Simulation summary

Calculations on tetragonal Co3PdPt12 in P4/mmm, No. 123 with r²SCAN yield a plasma frequency of 5.28 eV, a rms Fermi velocity of 4.22 ×10⁵ m/s, a resistivity times mean free path of 8.35 ×10⁻¹⁶ Ω m², a lowest plasma frequency of 4.84 eV, a highest plasma frequency of 5.48 eV and a resistivity times mean free path along best axis of 7.83 ×10⁻¹⁶ Ω m².

With r²SCAN, we obtain for monoclinic Ca5Si4 in C2/m, No. 12 a plasma frequency of 1.70 eV, a rms Fermi velocity of 2.86 ×10⁵ m/s, a resistivity times mean free path of 53.6 ×10⁻¹⁶ Ω m², a lowest plasma frequency of 1.07 eV, a highest plasma frequency of 2.20 eV and a resistivity times mean free path along best axis of 34.7 ×10⁻¹⁶ Ω m².

With r²SCAN, we obtain for TiPt2Zn2 in C2/m a plasma frequency of 3.99 eV, a rms Fermi velocity of 4.46 ×10⁵ m/s, a resistivity times mean free path of 15.1 ×10⁻¹⁶ Ω m², a lowest plasma frequency of 2.86 eV, a highest plasma frequency of 4.51 eV and a resistivity times mean free path along best axis of 12.4 ×10⁻¹⁶ Ω m².

Calculations on rhombohedral Zr2CO in R-3m, No. 166 with r²SCAN yield a plasma frequency of 5.83 eV, a rms Fermi velocity of 7.93 ×10⁵ m/s, a resistivity times mean free path of 12.4 ×10⁻¹⁶ Ω m², a lowest plasma frequency of 3.51 eV, a highest plasma frequency of 6.69 eV and a resistivity times mean free path along best axis of 9.60 ×10⁻¹⁶ Ω m².